Simulation summary

GGA-PBEsol gives Au2ZnGeTe4 in I-42m a min. optical phonon freq. at Γ (imag. as negative) of 26.70 1/cm.

r²SCAN predicts that Pb3MgSe2Te2 in R3m ((10-10) biaxial strain, ε = +2%) has a min. optical phonon freq. at Γ (imag. as negative) of 29.93 1/cm.